DFT results

Calculations on α-Mg2V2O7 (P21/c) (ion: Cu, by: interstitial, directions: 1) with a learned potential (on structures that it relaxed and DFT didn't) yield a migration barrier for interstitial Cu along the easiest path, by a learned potential of 1.13 eV.